baddeleyite-type hafnium dioxide, La_Hf–N_O complex, charge -1, spin 1/2, on the O site with 4 Hf at a mean 2.20 Å, about C1 symmetry, nucleus: O with 3 Hf at 2.05 to 2.15 Å, 2.79 Å from the atom with the most spin; DD-PBE0 on HSE06 geometries (remark: this charge is never the stable one); isotropic ¹⁷O hyperfine coupling a: -8.43 MHz; axial ¹⁷O hyperfine coupling b (A∥ = a + 2b): -5.67 MHz; quadrupole coupling eQVzz/h of ¹⁷O: -0.67 MHz; net spin on the atom (in its Voronoi cell): 0.033 electrons
alpha-Al2O3 (R-3c), La on Al's site next to Zr on Al's site, charge 0, spin 1/2, about C3 symmetry, nucleus: O with 2 Al at 1.83 Å, 1 Zr at 2.13 Å and 1 La at 2.48 Å, 2.13 Å from the atom with the most spin, mean of 3 alike; PBEsol on HSE06 geometries; isotropic ¹⁷O hyperfine coupling a: 0.54 MHz; axial ¹⁷O hyperfine coupling b (A∥ = a + 2b): -3.32 MHz; quadrupole coupling eQVzz/h of ¹⁷O: -3.38 MHz; net spin on the atom (in its Voronoi cell): 0.045 electrons